{"compound": "CuAu-ordered Ga0.5Al0.5N", "system": "P = 4 GPa", "method": "r2SCAN", "computed band gap [eV]": 3.51}